Formula & System & Theory & Remark & Result \\
\hline
LaAlO$_3$ (10$\bar{1}$4) (rhombohedral perovskite structure) covered by In (101) & - & r2SCAN+rVV10 & this method failed a lab check: a work of adhesion's change between two substrates & work of separation 0.67 J/m^2; work of adhesion (limited to the metal's work of cohesion) 0.67 J/m^2; equilibrium wetting angle θ$_{eq}$ 72 ° \\
Pm-3m ScAl3(100) on P21/c HfO2(111) & - & r2SCAN+rVV10 & - & shortest interatomic distance across the interface 1.97 Å; interfacial dipole energy -0.01 eV \\
Ni$_2$Ge on top of β-Ga$_2$O$_3$ (100) & - & r²SCAN & - & γ$_{int}$ 1.83 J/m^2 \\
TaC (100)/RbLaSe$_2$ (0001) & - & r2SCAN+rVV10 & this method failed a lab check: work of separation & work of separation 0.23 J/m^2 \\
HfO$_2$/Cd$_3$Be interface & - & r²SCAN & a learned potential made the glass & work function of the separated electrode 3.995 eV; unrelaxed work of separation 1.174 J/m^2 \\
Lu on ZnTe(110) & - & r2SCAN with HSE06 band edges & this method failed a lab check: a barrier's change between two contacts on one III–V crystal; this method failed a lab check: a barrier's change between two nitrides or other such compounds on Si or Ge & n-type Schottky barrier 0.47 eV; p-type Schottky barrier 1.49 eV \\
HfSiS (001)/InGa$_3$N$_4$ (010) [wurtzite (11-20)] & - & r2SCAN+rVV10 & - & shortest interatomic distance across the interface 2.65 Å; interfacial dipole energy -0.36 eV \\
Cmc21 Mg2PN3(100) on Pnma YScO3(110) & - & r2SCAN+rVV10 with HSE06 band edges & - & valence band offset (Mg$_2$PN$_3$ relative to YScO$_3$) 2.08 eV; conduction band offset (Mg$_2$PN$_3$ relative to YScO$_3$) 0.93 eV \\
MgAs$_4$ (100)/ZnSe (110) & - & r2SCAN+rVV10 & - & work of separation 0.58 J/m^2; shortest interatomic distance across the interface 2.40 Å; interfacial dipole energy -0.17 eV \\
Fm-3m PbS(100) on P4/nmm LaCuOSe(100) & - & r2SCAN+rVV10 & - & work of separation 0.71 J/m^2; shortest interatomic distance across the interface 2.77 Å; interfacial dipole energy 0.55 eV \\
Ru$_2$P on top of SiGe (100) & - & r2SCAN with HSE06 band edges & this method failed its lab check & n-type Schottky barrier 0.65 eV; p-type Schottky barrier 0.39 eV \\
Ge$_7$Sn with a B$_{0.9}$P$_{0.1}$O$_{1.6}$ overlayer & - & r²SCAN & a learned potential made the glass; this method failed its lab check & dielectric layer mass density 1.589 g/cc; insulator's high-frequency relative permittivity ε$_∞$ 1.922 \\
hexagonal Co (0001)/hexagonal MoTe$_2$ (0001) & - & r2SCAN+rVV10 & this method failed a lab check: work of separation & work of separation 1.19 J/m^2 \\
B replacing Si at the interface between Si(110) and SiO$_2$, graded interface structure & 2D concentration of 1.59×10¹⁴ atoms per cm² & HSE06 & a nearly equal site gives another shift; this method puts another site lower; energies inside the insulator are largely the cost of charging the slab; an idealized interface; this method failed its lab check & total energy with the impurity replacing Si in the interior of Si minus that with it at the main interface site 0.09 eV; dopant energy on the Si lattice site in the second Si atomic layer from the interface, relative to the primary interface site 0.00 eV; E(Si site, 1st atomic layer of Si) − E(main interface site) -0.24 eV \\
Pm-3m TmAu(110) on I41/amd ZrSiO4(110) & - & r2SCAN+rVV10 & this method failed a lab check: work of separation & work of separation 1.42 J/m^2 \\
Im-3m Fe(110) on F-43m NbFeSb(110) & - & r2SCAN+rVV10 with HSE06 band edges & this method failed a lab check: a barrier's change between two metals on one substrate & n-type Schottky barrier 0.53 eV; p-type Schottky barrier 0.73 eV \\
Sn(100) on BaWO4(001) (scheelite structure) & - & r2SCAN+rVV10 & - & interfacial distance 2.79 Å \\
VRh$_3$ (110)/c-BN (110) & - & r2SCAN+rVV10 & this method failed a lab check: work of separation & work of separation 2.83 J/m^2 \\
Co$_2$Si on top of 3C-SiC (100) & - & r2SCAN with HSE06 band edges & this method failed its lab check & n-type Schottky barrier 0.48 eV; p-type Schottky barrier 1.74 eV \\
AuCu$_3$ on top of GaN (000$\bar{1}$) & - & r2SCAN with HSE06 band edges & this method failed its lab check & n-type Schottky barrier 2.31 eV; p-type Schottky barrier 0.84 eV \\
Cu$_3$Au (100)/BaO (100) & - & r2SCAN+rVV10 & this method failed a lab check: work of separation & work of separation 0.97 J/m^2 \\
Sr$_2$Nb$_2$O$_7$ (010)/HgCdTe$_2$ (100) [zincblende (110)] & - & r2SCAN+rVV10 & - & work of separation 0.23 J/m^2; shortest interatomic distance across the interface 3.21 Å; interfacial dipole energy 0.20 eV \\
Ba$_2$PbO$_4$ (001) on top of K$_2$SnCl$_6$ (100) & - & r2SCAN+rVV10 with HSE06 band edges & - & valence band offset (Ba$_2$PbO$_4$ relative to K$_2$SnCl$_6$) 2.36 eV; conduction band offset (Ba$_2$PbO$_4$ relative to K$_2$SnCl$_6$) 1.08 eV \\
amorphous SiO2/largely crystalline HfO2 with an oxide layer of 75% Pm and 25% Eu & - & r²SCAN & a learned potential made the glass & V$_{th}$ shift -0.500 V; change in thickness on adding the layer 2.676 Å; per-cation energy referenced to the corresponding crystalline oxide -0.230 eV \\
Al0.125Ga0.875As/AlAs0.8125P0.1875 on GaAs(001) & - & HSE06+SOC & - & conduction band offset (AlAs$_{0.8125}$P$_{0.1875}$ relative to Al$_{0.125}$Ga$_{0.875}$As) -0.063 eV; valence band offset (Al$_{0.125}$Ga$_{0.875}$As relative to AlAs$_{0.8125}$P$_{0.1875}$) 0.583 eV; calculated energy gap of Al$_{0.125}$Ga$_{0.875}$As 1.439 eV; calculated energy gap of AlAs$_{0.8125}$P$_{0.1875}$ 1.959 eV \\
P6/mmm LaZn5(0001) on R-3 La4Ti3O12(0001) & - & r2SCAN+rVV10 & this method failed a lab check: work of separation & work of separation 1.51 J/m^2 \\
CuInSe$_2$ (110) on top of CuAlTe$_2$ (110), coincidence cell 3 & - & r2SCAN+rVV10 & this method missed its lab check & valence band offset (CuInSe$_2$ relative to CuAlTe$_2$) -0.05 eV; conduction band offset (CuInSe$_2$ relative to CuAlTe$_2$) -1.60 eV \\
LaOs$_2$ on top of Si (111) & - & r²SCAN & - & γ$_{int}$ -0.89 J/m^2 \\
Pm-3m LaMg(100) on C2/m As2Te3(100) & - & r2SCAN+rVV10 with HSE06 band edges & this method failed a lab check: a barrier's change between two metals on one substrate & n-type Schottky barrier 0.15 eV; p-type Schottky barrier 0.51 eV \\
Ta$_5$B$_6$ on top of GaP (100) & - & r2SCAN with HSE06 band edges & this method failed its lab check & n-type Schottky barrier 1.12 eV; p-type Schottky barrier 1.11 eV \\
NaF (110) (rock salt structure) covered by Al$_3$Sc (111) & - & r2SCAN+rVV10 with HSE06 band edges & - & n-type Schottky barrier 2.13 eV \\
W (100)/single-layer SnO junction & - & r2SCAN+rVV10 with HSE06 band edges & the sheet didn't stay whole; this method failed a lab check: a barrier's change between two contacts, against spectra & n-type Schottky barrier 1.989 eV; p-type Schottky barrier 2.00 eV \\